crystal  system  functional  remark  result
rock-salt MgO  (111) film at -2% biaxial strain, space group R-3m, pseudocubic axes a ≤ b ≤ c, single domain at 0 K and fixed strain  r2SCAN+rVV10 with PBEsol's Born charges and ε∞  not checked against measurements; r2SCAN+rVV10 misses the rise in permittivity seen in real (Be,Mg)O films  mean static dielectric constant ε0 8.64; static dielectric constant perpendicular to the film 8.68; static dielectric constant along a 8.64; static permittivity εb 8.64; static dielectric constant along c 8.64
P21/c monoclinic phase of HfO2 with Zr dopants occupying 25% of cation sites  stress-free, one quasi-random Hf24Zr8O64 cell  r²SCAN  -  mean strain-clamped static permittivity, electronic plus ionic 18.2; smallest principal static relative permittivity, strain-clamped 15.0; intermediate principal static dielectric constant at constant strain 18.9; maximum principal static dielectric constant, strain-clamped 20.8
oxygen-deficient Al-doped rutile TiO2 (2 Ti-site Al and 1 O vacancy in 8 f.u.)  lowest arrangement found, (101) film strained 50% of the way to the lattice of RuO2, space group P1, the ideal rutile cell's axes, single domain at 0 K and fixed strain  GGA-PBEsol  the same calculation in r2SCAN+rVV10 missed its lab check; undoped rutile TiO2 comes out much too soft  mean static dielectric constant ε0 45.4; static dielectric constant perpendicular to the film 67.0; static dielectric constant along a 30.1; static permittivity εb 29.3; static dielectric constant along c 76.8
m-phase Hf0.5Zr0.5O2 (P21/c), Sn dopant at 6.25% of cation sites, non-charge-compensated O vacancies at 1.56% of O sites  stress-free, one quasi-random Hf15Zr15Sn2O63 cell  LDA  not checked against measurements  mean strain-clamped static permittivity, electronic plus ionic 19.2; mean high-frequency relative permittivity 5.27; smallest principal static relative permittivity, strain-clamped 15.7; intermediate principal static dielectric constant at constant strain 19.9; maximum principal static dielectric constant, strain-clamped 22.0
m-Hf0.5Zr0.5O2 (P21/c)  clamped to the polar phase's (011) plane at +3% biaxial strain, in its own lowest orientation, one quasi-random Hf16Zr16O64 cell  r²SCAN  not checked against measurements  mean strain-clamped static permittivity, electronic plus ionic 21.0; static permittivity normal to the film (at fixed strain, with its long axis at about 45° to the film's normal, its twofold axis in the film's plane and the normal within its obtuse angle) 21.6; mean high-frequency relative permittivity 4.90; smallest principal static relative permittivity, strain-clamped 17.6; intermediate principal static dielectric constant at constant strain 22.4; maximum principal static dielectric constant, strain-clamped 23.1
t-phase Hf0.5Zr0.5O2 (space group P42/nmc) with 6.25 cation% Ce  stress-free, one quasi-random Hf15Zr15Ce2O64 cell  r2SCAN+rVV10  this method missed its lab check; functionals disagree widely  mean strain-clamped static permittivity, electronic plus ionic 58.6; smallest principal static relative permittivity, strain-clamped 19.1; intermediate principal static dielectric constant at constant strain 74.9; maximum principal static dielectric constant, strain-clamped 81.8
Be-doped tetragonal (P42/nmc) HfO2 with Be on 3.12% of cation sites and compensating vacancies on 1.56% of O sites  clamped to the polar phase's (111) plane at +2% biaxial strain, in its own lowest orientation, one quasi-random Hf31BeO63 cell  GGA-PBEsol  the same calculation in r2SCAN+rVV10 missed its lab check; the tetragonal cell is distorted, and is tetragonal only on average  mean strain-clamped static permittivity, electronic plus ionic 28.8; strain-clamped static relative permittivity normal to the film, c axis at about 55° to the normal 25.0; smallest principal static relative permittivity, strain-clamped 21.5; intermediate principal static dielectric constant at constant strain 28.7; maximum principal static dielectric constant, strain-clamped 36.1
polar orthorhombic (Pca21) ZrO2 with Ce on 9.38% of the cation sites  stress-free, one quasi-random Zr29Ce3O64 cell  HSE06  -  mean strain-clamped static permittivity, electronic plus ionic 27.0; long-axis (a) static dielectric constant, strain-clamped 22.2; strain-clamped static dielectric constant εbb 28.4; clamped static relative permittivity along the polar axis c 30.4
perovskite CaTiO3 with 2 La for Ca and 2 Ga for Ti in 8 formula units  one quasi-random cell, stress-free, space group Pm, pseudocubic axes a ≤ b ≤ c, single domain at 0 K and fixed strain  GGA-PBEsol  the same calculation in r2SCAN+rVV10 missed its lab check; the perovskite cell's tilts and polarity may come from its cation order; a very soft mode makes the permittivity uncertain along one axis; functionals disagree over twofold along one direction; the cell is polar, so this may be a frozen ferroelectric's response; r2SCAN+rVV10 overestimates undoped CaTiO3's permittivity  mean static dielectric constant ε0 272; static dielectric constant along a 344; static permittivity εb 371; static dielectric constant along c 101
layered perovskite Sr3Ti2O7 (Ruddlesden-Popper type) with Ba occupying 1 of the Sr sites in every 2 formula units  stress-free, space group Cmmm, the ideal Ruddlesden-Popper cell's axes a ≤ b, single domain at 0 K and fixed strain  LDA  the same calculation in r2SCAN+rVV10 missed its lab check  mean static dielectric constant ε0 97.7; static dielectric constant along a 133; static permittivity εb 133; static dielectric constant along c 27.4
Hf0.5Zr0.5O2:Y,Sc (P21/c monoclinic), Y on 3.12% and Sc on 3.12% of cation sites, compensating vacancies on 1.56% of O sites  stress-free, one quasi-random Hf15Zr15YScO63 cell  r²SCAN  -  mean strain-clamped static permittivity, electronic plus ionic 18.6; smallest principal static relative permittivity, strain-clamped 15.6; intermediate principal static dielectric constant at constant strain 19.4; maximum principal static dielectric constant, strain-clamped 20.8
Hf-substituted perovskite BaTiO3 (5 Hf on Ti sites per 8 formula units)  one quasi-random cell, stress-free, space group Amm2, pseudocubic axes a ≤ b ≤ c, single domain at 0 K and fixed strain  GGA-PBEsol  the same calculation in r2SCAN+rVV10 missed its lab check; the cell is polar, so this may be a frozen ferroelectric's response; its symmetry isn't settled  mean static dielectric constant ε0 62.6; static dielectric constant along a 76.4; static permittivity εb 55.7; static dielectric constant along c 55.7
polar orthorhombic (Pca21) HfO2 with La on 6.25% of the cation sites, Ce on 3.12% of the cation sites and compensating vacancies on 1.56% of the O sites  stress-free, one quasi-random Hf29La2CeO63 cell  r²SCAN  -  mean strain-clamped static permittivity, electronic plus ionic 23.5; long-axis (a) static dielectric constant, strain-clamped 20.8; strain-clamped static dielectric constant εbb 24.9; clamped static relative permittivity along the polar axis c 24.9
Pr-doped polar orthorhombic HfO2 (Pca2₁) with Pr on 12.5% of cation sites and charge-compensating vacancies on 3.12% of O sites  stress-free, one quasi-random Hf28Pr4O62 cell  GGA-PBEsol  the polar phase is strongly distorted  mean strain-clamped static permittivity, electronic plus ionic 25.7; long-axis (a) static dielectric constant, strain-clamped 21.9; strain-clamped static dielectric constant εbb 27.5; clamped static relative permittivity along the polar axis c 27.6
aluminum-substituted tetragonal HfO2 (P42/nmc) with a cation doping level of 6.25%, a compensating vacancy concentration of 1.56% of O sites and sequential dopant filling of adjacent cation layers parallel to (010) of the ferroelectric phase  stress-free, Hf30Al2O63 cell  r2SCAN+rVV10  this method missed its lab check; the cell is held, and may deform if free; linear only in small fields  mean strain-clamped static permittivity, electronic plus ionic 40.3; smallest principal static relative permittivity, strain-clamped 20.2; intermediate principal static dielectric constant at constant strain 41.4; maximum principal static dielectric constant, strain-clamped 59.4
polar orthorhombic (Pca21) ZrO2 with N on 3.12% of the anion sites and compensating vacancies on 1.56% of the O sites  (001) film at -2% biaxial strain, Zr32O61N2 cell  LDA  not checked against measurements  mean strain-clamped static permittivity, electronic plus ionic 23.5; film k value (static, out-of-plane, fixed strain) 26.4; mean high-frequency relative permittivity 5.60; long-axis (a) static dielectric constant, strain-clamped 20.1; strain-clamped static dielectric constant εbb 24.0; clamped static relative permittivity along the polar axis c 26.4
Hf0.5Zr0.5O2:Ti (Pca2₁, Ti on 12.5% of cation sites)  (111) film at 0% biaxial strain, one quasi-random Hf14Zr14Ti4O64 cell  r²SCAN  not checked against measurements  mean strain-clamped static permittivity, electronic plus ionic 29.2; film k value (static, out-of-plane, fixed strain) 28.2; mean high-frequency relative permittivity 5.09; long-axis (a) static dielectric constant, strain-clamped 23.4; strain-clamped static dielectric constant εbb 31.6; clamped static relative permittivity along the polar axis c 32.5
rutile TiO2 with 1 Ti replaced by Al and 1 O by F in a supercell of 8 formula units  lowest arrangement found, (001) film at +2% biaxial strain, space group Cm, the ideal rutile cell's axes a ≤ b, single domain at 0 K and fixed strain  LDA  the same calculation in r2SCAN+rVV10 missed its lab check; the cell is polar, so this may be a frozen ferroelectric's response; undoped rutile TiO2 comes out much too soft  mean static dielectric constant ε0 109; static dielectric constant perpendicular to the film 153; static dielectric constant along a 86.5; static permittivity εb 86.5; static dielectric constant along c 153
polar orthorhombic (Pca21) HfO2 with Cd on 3.12% of the cation sites and compensating vacancies on 1.56% of the O sites  stress-free, one quasi-random Hf31CdO63 cell  r2SCAN+rVV10  -  mean strain-clamped static permittivity, electronic plus ionic 20.8; long-axis (a) static dielectric constant, strain-clamped 18.7; strain-clamped static dielectric constant εbb 22.1; clamped static relative permittivity along the polar axis c 21.5
monoclinic (P21/c) Hf0.5Zr0.5O2 with Al on 3.12% of the cation sites and Ta on 3.12% of the cation sites  stress-free, one quasi-random Hf15Zr15AlTaO64 cell  GGA-PBEsol  -  mean strain-clamped static permittivity, electronic plus ionic 19.7; smallest principal static relative permittivity, strain-clamped 16.2; intermediate principal static dielectric constant at constant strain 20.4; maximum principal static dielectric constant, strain-clamped 22.4
perovskite polymorph of CaZrO3  (001) film at -1% biaxial strain, space group P21/m, pseudocubic axes a ≤ b, single domain at 0 K and fixed strain  LDA  not checked against measurements  mean static dielectric constant ε0 32.9; static dielectric constant perpendicular to the film 30.3; static dielectric constant along a 23.9; static permittivity εb 44.6; static dielectric constant along c 30.3
ZrO2:Y,Ga (P21/c monoclinic), Y on 6.25% and Ga on 6.25% of cation sites, compensating vacancies on 3.12% of O sites  stress-free, one quasi-random Zr28Y2Ga2O62 cell  GGA-PBEsol  -  mean strain-clamped static permittivity, electronic plus ionic 19.9; smallest principal static relative permittivity, strain-clamped 17.1; intermediate principal static dielectric constant at constant strain 20.5; maximum principal static dielectric constant, strain-clamped 22.2
rutile cell of 8 TiO2 formula units in which 1 Sc and 1 V occupy Ti sites  lowest arrangement found, stress-free, space group P1, the ideal rutile cell's axes a ≤ b, single domain at 0 K and fixed strain  GGA-PBEsol  the same calculation in r2SCAN+rVV10 missed its lab check; the cell is polar, so this may be a frozen ferroelectric's response; undoped rutile TiO2 comes out much too soft  mean static dielectric constant ε0 66.4; static dielectric constant along a 57.6; static permittivity εb 61.2; static dielectric constant along c 80.4
HfO2 with the monoclinic P21/c structure, In acceptors on 6.25% of the cation sublattice, O-site vacancies (1.56%) providing charge compensation  clamped to the polar phase's (111) plane at 0% biaxial strain, in its own lowest orientation, one quasi-random Hf30In2O63 cell  GGA-PBEsol  not checked against measurements  mean strain-clamped static permittivity, electronic plus ionic 24.9; εr,⊥ (static, clamped), long axis ~55° and twofold axis ~55° to the film's normal, normal within its acute angle 21.2; mean high-frequency relative permittivity 4.91; smallest principal static relative permittivity, strain-clamped 16.0; intermediate principal static dielectric constant at constant strain 22.8; maximum principal static dielectric constant, strain-clamped 36.0